Simulation summary

Task: estimate the r2SCAN+rVV10 result for the reaction O-H* + O-GaCl2* → (O)2GaCl* + HCl (later ligand exchange; following O-H* + GaCl3 → O-GaCl2* + HCl; the grafted Ga is bonded to one O and one OH of the surface) on amorphous SiO$_2$ surface with 4.1 OH groups per square nanometer (1.45 nm² supercell) (remark: one patch of a glass that a learned potential made; other bonds change too).
Answer: zero-point correction to the reaction energy to the separated products -0.14 eV

Q: What does HSE give for the F_O defect in an a-HfO$_2$/a-SiO$_2$ stack between TiN(001) electrodes with 1.7 surplus O/nm² (9.0 Å from the electrode's outer plane at interface 2 (with the amorphous SiO2) and 1.8 Å from the boundary between the oxides, in the amorphous SiO2, at a site bonded to 2 Si, 8.6×10¹³ per cm²) (remark: one site in one model)?
A: The defect charge state q at the Fermi level of the electrode is 1 e, the Bader electrons gained by the electrode from the defect is 0.47, the shortest bond length of the F atom, to Si is 1.630 Å and the Bader charge on F is -0.88 e.

Q: What does B3LYP-D4/C-PCM give for the second transition state in the aqueous oxidation of the Si-Ge bond of Si(GeH3)2(OH)-GeH3 (a cluster model of SiGe) by peracetic acid with HF (3 further explicit waters, etchant at 1 mol/L, its parts already together, multistep oxidation; at this point: Ge-O forms, Si-Ge breaks, O-O breaks and 2 H transfers)?
A: The r(Si–Ge_leaving) is 2.482 Å and the imag. freq. (abs. value) is 373 cm-1.

Q: What does optB88-vdW//rev-vdW-DF2 give for the reaction Al(Me-amd)* → Al* + Me-amd* on Al/Cu-terminated η2-CuAl(001) (axes b < c < a) (Me-amd: N,N'-dimethylacetamidinate) (remark: the same calculation in rev-vdW-DF2 missed its lab check; the barrier may be far too high, as the path may not begin at the reactant's lowest pose; DFT didn't follow the whole path)?
A: The activation barrier relative to the adsorbed reactant is 0.51 eV.

Q: What does rev-vdW-DF2 give for HI(ads) → H(ads) + I(ads) on Al/Ni-terminated NiAl(110) with a preadsorbed I coverage of 7.5 nm⁻² (surface cell area 0.94 nm²) (remark: this method missed its lab check on clean surfaces' barriers; the barrier may be too high, as the path starts above the reactants' lowest state; the layer rearranges into a higher form than its reference, and a lower one may exist)?
A: The activation barrier relative to the adsorbed reactant is 0.59 eV and the TS energy vs. gas-phase reactant is 0.28 eV.

Task: estimate the harmonic transition-state theory on optB88-vdW//rev-vdW-DF2 result for the bond scission of adsorbed RhCl(PF3)2 that gives Rh(PF3)2* and Cl* on rhodium (100) (remark: the same calculation in rev-vdW-DF2 missed its lab check on barriers; a bond is so stretched that an adsorbate may be little more than its pieces; it probably has a faster way to split).
Answer: log10 of the forward rate coefficient in s⁻¹ at 200 °C 9.7, log10 of the forward rate coefficient in s⁻¹ at 300 °C 10.1 and log10 of the forward rate coefficient in s⁻¹ at 400 °C 10.4

Q: What does transition-state theory with Eckart tunneling on PW6B95-D3(BJ)//ωB97X-D3(BJ) give for the reaction of Ta(CH$_3$)$_3$ClF with HF to form Ta(CH$_3$)$_3$F$_2$ and HCl in the gas phase (remark: the same calculation in ωB97M-V missed its lab check on rates)?
A: The log₁₀[k$_∞$(100 °C)/(cm³ molec⁻¹ s⁻¹)] is -17.3, the log₁₀[k$_∞$(200 °C)/(cm³ molec⁻¹ s⁻¹)] is -16.5, the log₁₀[k$_∞$(300 °C)/(cm³ molec⁻¹ s⁻¹)] is -15.9 and the log₁₀[k$_∞$(400 °C)/(cm³ molec⁻¹ s⁻¹)] is -15.5.

Task: estimate the r²SCAN result for an N vacancy with added F near the interface of Al2SiO5 on GaN(0001) (1.5 Å into the GaN from interface 1, the Ga face, (0001), of GaN against Al2SiO5) (remark: one site in one model; the defect moves or rebonds away from this site; its depth differs with its charge; not checked against measurements).
Answer: E$_{bind}$(F) w.r.t. F_i 5.1 Å into GaN, positive if bound, E$_F$ at CBM(GaN) 2.80 eV

Task: estimate the PBEsol on HSE06 geometries result for a niobium dopant on a zirconium site in monoclinic zirconium oxide (charge 0, spin 1/2, about C1 symmetry, nucleus: Zr with 7 O at 2.04 to 2.28 Å, 3.32 Å from the atom with the most spin) (remark: not checked against measurements).
Answer: e²qQ/h (⁹¹Zr) -22.5 MHz

Task: estimate the r²SCAN result for a freestanding 0.61-nm-thick (001)-oriented thin film of orthorhombic palladium monosilicide (space group Pnma) (slab of 8 atomic layers cleaved to leave Si 0.73 Å above the underlying Pd plane on each face).
Answer: separation of atomic planes 1 and 2 from the top after relaxation 0.717 Å, separation of atomic planes 2 and 3 from the top after relaxation 0.595 Å and separation of atomic planes 3 and 4 from the top after relaxation 0.690 Å

Q: What does DD-r2SCAN give for a complex of a vacant gallium site and a beryllium dopant on a gallium site in zinc-blende gallium monoarsenide (space group F-43m) (N↑ − N↓ equivalent to 2 μB at q = -2 and 1 μB at q = -3) (remark: the pair isn't bound at some charges; from an extrapolated curve; such values missed their lab check)?
A: The Franck–Condon shift d$_{FC}$ in charge state -2, from the geometry of charge state -3 is 0.12 eV and the Huang–Rhys S of the final charge state -2 after a vertical transition at the geometry of charge state -3 is 11.

Q: What does RPBE//r2SCAN+rVV10 give for the reaction GeCl2(g) + H* → GeHCl2* (insertion in a surface bond) at a surface Si atom on H-terminated Si(111) (1.15 nm² surface cell) (remark: not checked against measurements)?
A: The E$_a$ from the adsorbed state is 1.29 eV, the TS energy vs. separated reactants is 1.38 eV, the reverse reaction barrier is 1.42 eV and the max(E$_j$ − E$_i$) over all states i and later states j of the reaction path is 1.38 eV.

Task: estimate the rev-vdW-DF2 result for an ordered monolayer of the alcohol C18H38O (R-OH → RO* + H*, R = octadecyl, H* on a surface anion) on clean rutile TiO$_2$ (110) surface (5.23 molecules/nm², 2 per cell) (remark: this kind of calculation missed its lab check; sensitive to the slab's thickness; such changes were mostly too negative; not every molecule is bonded to the surface; protons moved, so the layer isn't quite the equation's product).
Answer: work function shift relative to the uncoated surface, from the vacuum potential step in the absence of band bending -1.64 eV

Q: What does r2SCAN on HSE06 geometries give for vanadium in an interstitial position in zinc-blende Si$_{0.5}$Ge$_{0.5}$ (an ordered alloy, charge 0, spin 1/2, about C3v symmetry, nucleus: Si with 4 Ge at 2.39 to 2.48 Å and 1 V at 2.43 Å, 2.43 Å from the atom with the most spin, mean of 3 alike) (remark: the ground state is unsure; the isotropic part lacks core polarization)?
A: The ²⁹Si Fermi contact term is 52.5 MHz and the ²⁹Si anisotropic hyperfine parameter b (with A∥ = a + 2b) is 1.34 MHz.

Q: What does optB86b-vdW on r2SCAN geometries give for vacancy-mediated migration of chromium in orthorhombic titanium disilicide (space group Cmcm) (on the Ti site, paired with a V_Ti, axes a < c < b, rich limits from the pure elements or spontaneous vacancy formation, competing phases ignored) (remark: the same calculation in r2SCAN missed its lab check; an upper bound; diffusion in real samples may be far faster)?
A: The E$_a$ for diffusion, equilibrium c$_v$, Ti-rich is 7.22 eV and the E$_a$ for diffusion, equilibrium c$_v$, Si-rich is 5.52 eV.

Task: estimate the r²SCAN result for a complex of an indium substitutional and an indium substitutional in germanium-I (N↑ − N↓ equivalent to 0 μB at q = 0 and 1 μB at q = -1) (remark: the pair isn't bound at some charges; such barriers missed their lab check, and real ones can be far lower).
Answer: electron capture barrier E$_b$ (classical, CCD, initial charge state q = 0) 0.08 eV